Simulation summary

Compound; Space group; Case; Functional; Remark; Result
underdense amorphous InGaZnO4 of density 5.24 g/cm³; -; O atom (neighbours Ga at 1.86 Å (which has 4 O), Ga at 1.87 Å (4 O), In at 2.23 Å (5 O)), quenched sample no. 3, free of defects, convolved with a 1 eV broadening function, energies calibrated on the observed peak of ZnO; r2SCAN with half a core hole; "such values missed their lab check; a learned potential made the glass"; "onset of the O K-edge absorption (where the cross-section reaches 0.25 Mb) 532.57 eV; centroid of the O K-edge absorption (over 528 to 548 eV) 538.64 eV; peak energy of the O K-edge absorption (the only peak) 536.2 eV"
the bcc W(110) / 2 atomic planes of bcc Ta(110) / bcc W(110) junction; -; listed from the bottom up, strained by up to 2.7%, close-packed rows parallel; PBEsol with spin–orbit coupling + Landauer transport; "the same calculation in r2SCAN missed its lab check on sharp joins of pure metals; an idealized interface"; "specific resistance 1.35 fΩ m²; mean electron reflection probability 48.8 %; Landauer conductance per area 0.3611 ×10¹⁵ S/m²"
quartz (silica); P3_221; complex formed by F at an interstitial site and a B dopant on a Si site, charge state -1, total spin 1/2, approximate point group C1; r2SCAN on HSE06 geometries; -; "net spin on all the B atoms 0.00 electrons; net spin on all the F atoms 0.00 electrons; net spin on all the O atoms 1.02 electrons; net spin on all the Si atoms -0.02 electrons"
gas-phase reaction AlMe2(iPr) → AlMe2 + iPr; -; -; a collision-limit estimate on ωB97M(2)//PBE0-D3(BJ); not checked against measurements; "log10 of an upper bound on the high-pressure rate constant in s⁻¹ (200 °C) -15.1; log10 of an upper bound on the high-pressure rate constant in s⁻¹ (300 °C) -9.2; log10 of an upper bound on the high-pressure rate constant in s⁻¹ (400 °C) -5.1"
purple plague (AuAl2); Fm-3m; (110) top surface, current along [1-10], single crystal with fully diffuse surfaces; r2SCAN + a Boltzmann size-effect model; "not checked against measurements; its bulk resistivity comes from a calculation that missed its lab check"; "thin-film resistivity at 295 K (5 nm thick) 12.0 μΩ cm; thin-film resistivity at 295 K (10 nm thick) 9.43 μΩ cm; thin-film resistivity at 295 K (20 nm thick) 7.80 μΩ cm"
amorphous indium gallium zinc oxide with an atomic ratio of In:Ga:Zn = 5:1:6; -; "O atom (bonded to 1 In and 3 Zn; 3.83 Å from the defect) at interstitial H (charge +1; as a hydroxyl; nearest metals Zn at 2.6 Å, In at 2.7 Å, In at 2.7 Å, In at 2.9 Å and Zn at 2.9 Å)"; LAK on r2SCAN geometries; "such values missed their lab check; a learned potential made the glass"; quadrupole coupling C_Q of ¹⁷O 3.50 MHz
clean Mo(110); -; "MoO2Cl2 adsorbed on a full inhibitor layer of butylamine (bound by BuNH2 → C4H10N* + ½ H2; 5.9 per nm²), less one molecule per cell,, surface cell area 1.54 nm²"; transition-state theory on rev-vdW-DF2//r2SCAN+rVV10; "not checked against measurements; it binds more strongly between the inhibitors; the adsorbed precursor is ionized, so this holds only at about one per cell; with estimated vibrations"; "Arrhenius activation energy of molecular desorption (400 °C) 0.67 eV; log10 of the rate constant of molecular desorption in s⁻¹ (250 °C) 9.9; log10 of the rate constant of molecular desorption in s⁻¹ (400 °C) 11.4; log10 of the rate constant of molecular desorption in s⁻¹ (550 °C) 12.3"
free-standing (100) slab of antipolar orthorhombic (Pbca) ZrO2 with 6 cation layers; -; clean surfaces, biaxial strain ε = -1.5%, indices of the 10.1 × 5.3 × 5.1 Å bulk cell; r2SCAN+rVV10; not checked against measurements; "mean bond length of O bound to 2 cations (at the surface) 1.99 Å; mean Bader charge of O bound to 2 cations (at the surface) -1.24 e; mean bond length of O bound to 4 cations (at the surface) 2.21 Å; mean Bader charge of O bound to 4 cations (at the surface) -1.37 e"
(212) twin plane boundary in C11b-phase WSi2; -; -; DFT-r2SCAN; not checked against measurements; "grain boundary energy 2.106 J/m²; excess volume per area 0.26 Å"
diamond cubic Si; Fd-3m; interstitial Tc, net spin 0 μB at charge +1 and 1 μB at charge 0; DFT-HSE06; such values missed their lab check; "relaxation energy (charge +1, from the geometry of charge 0) 0.02 eV; Huang Rhys factor (charge +1, from the geometry of charge 0) 0.57; effective phonon energy (charge +1, along the +1/0 configuration coordinate) 29 meV; relaxation energy (charge 0, from the geometry of charge +1) 0.02 eV; Huang Rhys factor (charge 0, from the geometry of charge +1) 0.57; effective phonon energy (charge 0, along the +1/0 configuration coordinate) 29 meV"
o-hafnium oxide; Pca2_1; complex formed by a vacant O site and a vacant O site, ground-state structure at each charge state q; DD-r2SCAN; "its two charges lie on unlike sites or axes; not checked against measurements"; "transition level above valence band (0/-2) 5.66 eV; pressure coefficient of the transition level's height above the valence band (0/-2) 13 meV/GPa; pressure coefficient of the transition level's depth below the conduction band (0/-2) -1 meV/GPa"
unpassivated a-Al2O3 slab without adsorbates; -; "reaction Hf(NMe2)4 → Hf(NMe2)3* + NMe2* (Hf(NMe2)4 = tetrakis(dimethylamido)hafnium) at a full inhibitor layer of (dimethylamino)trimethylsilane (bound by SiMe3(NMe2) → SiC4H12N* + CH3*; 0.9 per nm²), at a gas pressure of 10 Pa, in a 1.11 nm² simulation cell"; transition-state theory on HSE06-D3(BJ)//r2SCAN+rVV10; "not checked against measurements; an unconfirmed saddle; one patch of a glass that a learned potential made; the product can fall back, so it assumes a further step that takes 1 s; with estimated vibrations"; "log10 of the net rate per site in s⁻¹, ignoring competing reactions (150 °C) -11.4; log10 of the net rate per site in s⁻¹, ignoring competing reactions (250 °C) -12.9; log10 of the net rate per site in s⁻¹, ignoring competing reactions (350 °C) -14.0"
gaseous aluminium trichloride dimer (Al2Cl6); -; "Cl atom (bonded to Al; one of 4 alike), isolated molecule"; r2SCAN on r2SCAN+rVV10 geometries; -; "Bader charge of Cl (ground state) -0.78 e; Bader charge of Cl (with the core hole, counting its charge) 0.05 e"
bare Cu(111); -; As atom (bonded to 3 Cu of the surface) of reacted AsCl3 (split into As (on Cu) and 3 × Cl (on Cu)), coverage 1.14 per nm²; RPBE ΔSCF on r2SCAN+rVV10 geometries; "its lab check passed, but had no case like this; its calibration, in a metal, may not carry over; other products may be lower"; core-level As 3d5/2 binding energy (from the Fermi level, calibrated to one measured line) 40.12 eV
Mo(110)/a-Al2O3/Mo(110) MIM structure with 6.2 added oxygen atoms per nm²; -; "Al atom (bonded to 4 O at 1.80 to 1.96 Å and 2 Mo at 2.70 to 2.78 Å; 1.6 Å from the defect's centre; 2.4 Å into the amorphous Al2O3 from the electrode's outer plane) at an O vacancy (1.2 Å outside the electrode's outer plane) in a stack"; r2SCAN ΔSCF; "atoms' shifts narrowly missed their lab check; one small model of the interface; the stack has a lower, rebuilt form; the oxide's binding energies are probably too high"; core-level Al 2p binding energy (from the Fermi level, calibrated to one measured line) 73.78 eV
Zn and Hf co-doped wurtzite GaN (12.5% and 12.5% of cation sites, respectively); -; 0 GPa, one Ga36Zn6Hf6N48 quasirandom supercell, lowest of the unconstrained ferroelectric switching paths found, 48 formula units; r2SCAN+rVV10; -; "volume per cation site (at the transition state) 24.15 Å³; c/a ratio (at the transition state) 1.619; calculated band gap (at the transition state) 1.6 eV"